Computed values

plutonium(VI) oxide (No. 221) | r²SCAN+U | formation energy: -2.37 eV per atom
Ag2KRbPo2 (No. 164) | r²SCAN+rVV10 | formation energy: -0.59 eV per atom
In2NpCl4F2 (C2/m) | r²SCAN+rVV10 | formation energy: -2.14 eV per atom
Zr5Sn3Sb (zirconium tin antimonide) (No. 193) | r2SCAN | formation energy: -0.69 eV per atom
Sr2PdAlO6 (strontium palladium aluminum oxide) (No. 166) | r2SCAN | formation energy: -2.22 eV per atom
LiYPd2P2 (lithium yttrium palladium phosphide) (No. 164) | r2SCAN | formation energy: -1.04 eV per atom
Ce4O4S3 (No. 55) | r2SCAN | formation energy: -3.19 eV per atom
(C6H6O2)(C10H2N4) (No. 2) | r²SCAN+rVV10 | formation energy: 0.04 eV per atom